compound & case & functional & remark & result \\
\hline
Ir(001)/CaF$_2$(110) & - & r2SCAN+rVV10 & - & equilibrium interfacial distance d$_0$ 2.30 Å \\
substitutional Bi on the Si site at the NiSi(212)/Si(001) interface & 1.69×10¹⁴ cm⁻² & r2SCAN & the contact is strongly strained; a lone dopant may differ; an idealized interface; this method failed its lab check & total energy with the impurity replacing Si in the interior of Si minus that with it at the main interface site 1.04 eV; substitutional impurity energy in the seventh atomic plane of silicon, referenced to the principal interface site 0.92 eV; energy at the substitutional site in the third Si atomic layer relative to the main interface site 0.30 eV; solute energy relative to the main interface site (Si site, second atomic layer on the Si side) 0.09 eV; site energy w.r.t. the main interface site (substitutional, 1st Si atomic layer) 0.00 eV; dopant energy on the Si sublattice deep inside NiSi, relative to the primary interface site 1.83 eV \\
P63/mmc WSe2(0001) on P42/mnm MgF2(101) & - & r2SCAN+rVV10 with HSE06 band edges & - & valence band offset of WSe$_2$ with respect to MgF$_2$ 5.54 eV; conduction band offset of WSe$_2$ with respect to MgF$_2$ -2.68 eV \\
C2/c Cu6Sn5(001) on Pnma Ni2Ge(100) & - & r2SCAN+rVV10 & - & work of separation 2.36 J/m²; shortest interfacial contact distance 2.38 Å; Φ(Cu$_6$Sn$_5$) − Φ(Ni$_2$Ge) -0.35 eV \\
BaNb on amorphous Al2O3 & - & r2SCAN & a learned potential made the glass; this method failed a lab check: effective work function on HfO₂ & gate electrode EWF 3.203 eV \\
Cr–H-terminated diamond(001) interface & - & r2SCAN with HSE06 band edges & this method failed its lab check & Schottky barrier to the conduction band 4.63 eV; Schottky barrier to the valence band 0.67 eV \\
Sn(100)/BiOCl(001) & - & r2SCAN+rVV10 with HSE06 band edges & - & Schottky barrier to the conduction band 0.04 eV \\
YAu–BAs(110) interface & - & r2SCAN with HSE06 band edges & this method failed its lab check & Schottky barrier to the conduction band 1.44 eV; Schottky barrier to the valence band 0.32 eV \\
P-6m2 NbN(10-10) on R3m InSe(0001) & - & r2SCAN+rVV10 with HSE06 band edges & this method failed a lab check: a barrier's change between two metals on one substrate & Schottky barrier to the conduction band 1.02 eV; Schottky barrier to the valence band 0.11 eV \\
c-BN(100) covered by orthorhombic IrGe(001) & - & r2SCAN+rVV10 & this method failed a lab check: work of separation & work of separation 2.86 J/m² \\
a-SiO$_2$/largely crystalline HfO$_2$ stack with a dipole layer of 75% B/25% La oxide & - & r2SCAN & a learned potential made the glass & shift in threshold voltage -0.348 V; thickness increase 2.352 Å; energy difference ΔE per cation relative to the parent oxide crystal -0.151 eV \\
rhombohedral Ba$_3$As$_2$O$_8$(01$\bar{1}$2) covered by cubic CaS(100) & - & r2SCAN+rVV10 & - & work of separation 0.68 J/m²; shortest interfacial contact distance 2.36 Å; dipole potential step across the interface 1.20 eV \\